Simulation summary

HSE12s run on (010)-oriented BiInSe3 surface in Pnma, 4.1-Å-thick slab finished: ionization potential = 6.63 eV
GGA-PBEsol run on (100)-oriented layered perovskite LaNaO4Ti surface, 5.6-Å-thick slab finished: ionization potential = 4.47 eV
r²SCAN run on MnPt2Se6, sheet finished: ionization potential = 5.70 eV
r²SCAN+D3(BJ) run on Bi2SSeI2, sheet (remark: doubtful) finished: ionization potential = 6.35 eV